* tetragonal AsHTh (space group P4/nmm): r2SCAN with spin-orbit coupling signed inversion gap at the r2SCAN level (positive if normal, negative if inverted) -1.30 eV
* monoclinic BiBr (space group C2/m): r2SCAN with spin-orbit coupling signed inversion gap at the r2SCAN level (positive if normal, negative if inverted) -0.05 eV